Simulation summary

InGaZnO4 (P2/m), Ga on Zn's site next to Zn on Ga's site, with its cations ordered, net spin 1 μB at charge +1 and 0 μB at charge 0, in a metastable form at charge +1
functional: DFT-HSE06
remark: such barriers missed their lab check, and real ones can be far lower
classical electron-capture energy barrier from the crossing of the configuration-coordinate curves, initial charge +1: 0.58 eV

AlN, Cl on the N site, total magnetic moment 0 μB for q = +2 and 1 μB for q = +1
functional: HISS
remark: from an extrapolated curve; such barriers missed their lab check, and real ones can be far lower
classical electron-capture energy barrier from the crossing of the configuration-coordinate curves, initial charge +2: 0.00 eV
electron capture barrier from Marcus theory (initial charge state +2): 0.00 eV

hafnon (HfSiO$_{4}$), Sb on the Hf site, total magnetic moment 0 μB for q = -3 and 1 μB for q = -4
functional: HISS
remark: one charge is never the lowest (negative U); such barriers missed their lab check, and real ones can be far lower
classical electron-capture energy barrier from the crossing of the configuration-coordinate curves, initial charge -3: 0.08 eV
electron capture barrier from Marcus theory (initial charge state -3): 0.08 eV

HfZrO$_{4}$ (Pc), complex of a vacancy on the O sublattice and Sc on the Hf site, O site, 2 Hf + 1 Zr neighbours at a mean 2.11 Å, net moment 1 μB at charge 0 and 0 μB at charge -1, metastable form at charge -1
functional: DFT-HSE06
remark: such barriers missed their lab check, and real ones can be far lower
classical electron-capture energy barrier from the crossing of the configuration-coordinate curves, initial charge 0: 0.04 eV
electron capture barrier from Marcus theory (initial charge state 0): 0.02 eV

C (Fd-3m), W on C's site, net spin 0 μB at charge -2 and 1 μB at charge -3
functional: DFT-r2SCAN
remark: an unsure charge correction; one charge would lose its carrier to a band; the carrier changes its orbital on the way; from an extrapolated curve; such barriers missed their lab check, and real ones can be far lower
classical electron-capture energy barrier from the crossing of the configuration-coordinate curves, initial charge -2: 0.33 eV

α-Al$_{2}$O$_{3}$, Ge on the Al site, total magnetic moment 1 μB for q = -2 and 0 μB for q = -3
functional: HISS
remark: one charge is never the lowest (negative U); one vibration describes it poorly; such barriers missed their lab check, and real ones can be far lower
classical electron-capture energy barrier from the crossing of the configuration-coordinate curves, initial charge -2: 0.14 eV
electron capture barrier from Marcus theory (initial charge state -2): 0.09 eV

rutile TiO$_{2}$ (P4$_{2}$/mnm), Tc on the Ti site, total magnetic moment 0 μB for q = +3 and 1 μB for q = +2
functional: DFT-HSE06
remark: depends on the cell's size; the host also self-traps holes; such barriers missed their lab check, and real ones can be far lower
classical h⁺ capture barrier (CCD curve crossing, q$_{initial}$ = +2): 0.01 eV
Marcus hole-capture barrier, q = +2: 0.01 eV

α-quartz SiO$_{2}$ (P3$_{2}$21), complex of a vacancy on the Si sublattice and P on the Si site, total magnetic moment 2 μB for q = +1 and 1 μB for q = 0
functional: DD-r2SCAN
remark: one vibration describes it poorly; such barriers missed their lab check, and real ones can be far lower
classical electron-capture energy barrier from the crossing of the configuration-coordinate curves, initial charge +1: 1.48 eV
electron capture barrier from Marcus theory (initial charge state +1): 0.50 eV
Marcus hole-capture barrier, q = 0: 0.01 eV